Computed values

We ran rev-vdW-DF2 on CH2C(C)CH* → CH2CCH* + C* on Ru(10-11) (remark: not checked against measurements) and found that its reaction energy with each species adsorbed separately is -0.75 eV.

When the Si-terminated NbSi2(10-12) surface with one Si atom at 4.1 Å depth replaced by Al is calculated with r2SCAN+rVV10 on rescaled rev-vdW-DF2 geometries (remark: the same calculation in rev-vdW-DF2 missed its lab check on pure metals), the formation energy of substitutional Al on the Si site (referenced to the elemental solids) is 0.34 eV.

When electron-impact dissociative attachment of MoCl(NH2) gas forming Mo(NH2) and Cl⁻ is calculated with ωB97M-V//ωB97X-D3(BJ) (remark: not checked against measurements; a structure keeps a stray imaginary mode), the thermochemical threshold E_th(0 K) is 0.87 eV.

When the gas-phase reaction [Ca(NEt2)2]2 → 2 Ca(NEt2)2 is calculated with ωB97M(2)//PBE0-D3(BJ) (remark: not checked against measurements), the dissociation enthalpy at 298 K is 235.1 kJ/mol.

We ran HSE06 hybrid DFT on a vacancy of In in InGaZnO4 (P2/m) (with its cations ordered, on the In site with 6 O neighbours at a mean 2.19 Å, net spin 1 μB at charge 0 and 2 μB at charge -1, in a metastable form at charge 0) (remark: may be a broken-symmetry spin state; one charge is never the lowest (negative U); such values missed their lab check) and found that its effective mode energy in charge state 0, one-dimensional 0/-1 configuration coordinate is 26 meV, its relaxation energy in charge state -1, from the equilibrium geometry of charge state 0 is 1.24 eV, its electron–phonon coupling strength (Huang–Rhys factor) in charge state -1, from the geometry of charge state 0 is 36, its effective mode energy in charge state -1, one-dimensional 0/-1 configuration coordinate is 30 meV and its emission linewidth at 0 K for electron capture by the 0 charge state is 0.43 eV.

When the gas-phase dissociative ionization e⁻ + ZrCpBr2 → ZrBr2⁺ + Cp + 2 e⁻ is calculated with r2SCAN-D4//ωB97X-D3(BJ) (remark: not checked against measurements), the thermochemical threshold E_th(0 K) is 11.69 eV.

When the band of the Hf-O stretch of O bonded to C and Hf (mixed with the antisymmetric Hf-O stretch of O bonded to C and two Hf; one mode per cell) at the reacting site after the step O-H* + Hf(OMe)4 → O-Hf(OMe)3* + MeOH on hydroxylated m-HfO2(-111) surface (OH coverage: 2.3 nm⁻² terminal, 2.3 nm⁻² bridging) (1.3 nm² cell) is calculated with GGA-PBEsol (remark: not checked against measurements; the product may have lower forms), the per-cell infrared absorption intensity for light polarized normal to the surface is 0.2 km/mol.

When decomposition of surface-bound CO to atomic C and O on the silicon-terminated (110) facet of Mo5Si3 is calculated with harmonic transition-state theory on RPBE//rev-vdW-DF2 (remark: the surface itself rearranges; a much lower path may exist), the log10 of the rate constant of the forward reaction in s⁻¹ at 200 °C is -14.7, the log10 of the rate constant of the forward reaction in s⁻¹ at 300 °C is -10.1, the log10 of the rate constant of the forward reaction in s⁻¹ at 400 °C is -6.8, the log10 of the reverse rate coefficient in s⁻¹ per surface site at 300 °C, for unit coverages of the reacting species is -7.2 and the log₁₀ of the surface reaction probability per collision from the gas phase at 300 °C is -15.6.

We ran rev-vdW-DF2//r2SCAN+rVV10 on the reaction Al* + 3 F* + 2 PMe3(g) → Al vacancy + AlF3(PMe3)2(g) at a top Al atom (originally bonded to 3 O and 3 F) on fluorinated α-Al2O3(0001), θ(F) = 15.3 nm⁻² (1.37 nm² cell) (remark: not checked against measurements) and found that its overall reaction energy per atom removed is 1.94 eV.

We ran HSE06 on r2SCAN geometries on a Zn atom (neighbours O at 1.93, 1.99 and 2.02 Å; nearest metal In at 2.80 Å; 1.91 Å from the defect) at an O vacancy (charge +1; the missing O was bonded to 4 Zn; nearest metals Zn at 1.9 Å, Zn at 1.9 Å, Zn at 2.0 Å, Zn at 2.4 Å and Zn at 3.4 Å) in amorphous In-Zn oxide (In:Zn = 1:2) (remark: not checked against measurements; a learned potential made the glass; it may ionize in a larger cell; the isotropic part lacks core polarization; this form is never the stable one in HSE06) and found that its zinc-67 isotropic hyperfine constant is 114 MHz, its smallest-magnitude principal value of the ⁶⁷Zn hyperfine tensor is 108 MHz, its intermediate-magnitude ⁶⁷Zn A-tensor principal component is 111 MHz and its ⁶⁷Zn hyperfine coupling A_zz (largest-magnitude principal value) is 124 MHz.

When a pair of neutral Mg and In atoms in vacuum (lowest electronic state found, spin-unrestricted) is calculated with scalar-relativistic CCSD(T) (remark: unlike r2SCAN's), the net number of unpaired electrons at 1.8 Å is 1.

When the product complex of the gas-phase ligand exchange Rh(CH2CHCH2)3 + SiH2Cl2 → RhH(CH2CHCH2)2 + SiHCl2CH2CHCH2 (singlet) is calculated with ωB97X-D3(BJ), the d(Rh–C) for the bond broken by the reaction is 3.65 angstrom, the bond order (Mayer) of the Rh–C bond broken on going from reactants to products is 0.02, the d(Si–H) for the bond broken by the reaction is 1.89 angstrom, the bond order (Mayer) of the Si–H bond broken on going from reactants to products is 0.37, the Rh–H distance (bond formed in the reaction) is 1.61 angstrom and the Rh–H Mayer BO (bond made in the reaction) is 0.55.

We ran r2SCAN+rVV10 on AlN(0001) with 75% of the surface Al atoms terminated by NH2 and 25% by NH3, after replacement of 9.0 NH2/nm² with F (1.00 nm² cell) (remark: the polar slab has an unscreened field) and found that its average Bader charge on added F atoms coordinated to 1 Al is -0.89 e and its mean F-Al bond length for added fluorine bonded to 1 Al is 1.679 angstrom.

We ran PBEsol ΔSCF on r2SCAN+rVV10 geometries on a Ga atom (bonded to 3 C, and to 3 Cu of the surface) of intact adsorbed GaEt3 on uncovered (111) face of copper (coverage 1.14 per nm²) (remark: not checked against measurements) and found that its core-level Ga 2p3/2 binding-energy shift (relative to Ga bonded to 3 C in gaseous GaEt3, after adding the adsorbate-free surface's work function) is -2.25 eV.

We ran r2SCAN+rVV10 on the band of the umbrella of SiH3 bonded to Si (one mode per cell) at the reacting site after the step SiH4(g) → SiH3* + H* (at an adatom and the nearest rest atom (bare Si and bare Si)) on clean Si(111)-2×2 with adatoms (1.5 nm² cell) (remark: not checked against measurements; this method's intensities are noisy on Si and Ge, and weak ones by twofold or more; the product may have lower forms) and found that its per-cell infrared absorption intensity for light polarized normal to the surface is 94 km/mol.

We ran r2SCAN-D4//ωB97X-D3(BJ) on O-atom loss on electron ionization of gaseous InOF (products: InF⁺ + O + 2 e⁻) (remark: not checked against measurements) and found that its thermochemical threshold E_th(0 K) is 12.07 eV.

When the gas-phase reaction PH2(OtBu) → PH + tBuOH is calculated with CCSD(T)//PBE0-D3(BJ) (remark: not checked against measurements), the ΔH(298 K) of reaction is 203.4 kJ/mol.

We ran B2GP-PLYP-D3(BJ)//ωB97X-D3(BJ) on the gas-phase ion-pair formation e⁻ + SiH2Me → SiHMe⁺ + H⁻ + e⁻ (remark: not checked against measurements) and found that its thermochemical threshold E_th(0 K) is 10.56 eV.

We ran r2SCAN+rVV10 on the AbA BcB AbA BaB AbA polytype of 5-layer MoS2 (sites lettered from the bottom, anions in capitals) (remark: not checked against measurements) and found that its avg. ESP at layer 2 atoms minus avg. ESP at layer 1 atoms (bottom-up numbering) is -46.0 mV, its Δn_e transferred upwards from layer 1 to layer 2 is 1.70 ×10¹² cm⁻², its avg. ESP at layer 3 atoms minus avg. ESP at layer 2 atoms (bottom-up numbering) is 54.6 mV, its Δn_e transferred upwards from layer 2 to layer 3 is -1.78 ×10¹² cm⁻², its avg. ESP at layer 4 atoms minus avg. ESP at layer 3 atoms (bottom-up numbering) is -0.6 mV and its Δn_e transferred upwards from layer 3 to layer 4 is 0.03 ×10¹² cm⁻².

When gaseous Al(CH3CH(CH3)O)(SiH2CH3)(CH3) is calculated with ωB97X-D3(BJ), the permanent electric dipole moment (μ) is 0.94 D.

We ran harmonic transition-state theory on RPBE//rev-vdW-DF2 on the reaction CNH2* → NH2* + C* on Ni/Si-terminated NiSi(010) (axes b < a < c) and found that its log10 of the rate constant of the forward reaction in s⁻¹ at 200 °C is 3.5, its log10 of the rate constant of the forward reaction in s⁻¹ at 300 °C is 5.2, its log10 of the rate constant of the forward reaction in s⁻¹ at 400 °C is 6.5 and its log10 of the reverse rate coefficient in s⁻¹ per surface site at 300 °C, for unit coverages of the reacting species is 2.5.

When the P21/c monoclinic phase of Hf0.5Zr0.5O2 with Al dopants on 3.12% of cation sites and Ta co-dopants on 3.12% (stress-free, one quasi-random Hf15Zr15AlTaO64 cell) is calculated with GGA-PBEsol, the mean static dielectric constant at fixed strain is 19.7, the lowest eigenvalue of the clamped static dielectric tensor is 16.2, the intermediate principal static dielectric constant (strain-clamped) is 20.4 and the ε_max^S (static, largest principal value) is 22.4.

We ran RPBE//rev-vdW-DF2 on the reaction SiHI2* → SiHI* + I* on Si-terminated CoSi2(111) (remark: not checked against measurements) and found that its reaction energy with each species adsorbed separately is -0.44 eV.

We ran harmonic transition-state theory on RPBE//rev-vdW-DF2 on the reaction Al(N(CH3)2)(acac)* → Al(N(CH3)2)* + acac* on Al-terminated θ-CuAl2(001) (acac: acetylacetonate) (remark: DFT didn't follow the whole path) and found that its log10 of the rate constant of the forward reaction in s⁻¹ at 200 °C is -0.1, its log10 of the rate constant of the forward reaction in s⁻¹ at 300 °C is 2.2 and its log10 of the rate constant of the forward reaction in s⁻¹ at 400 °C is 3.7.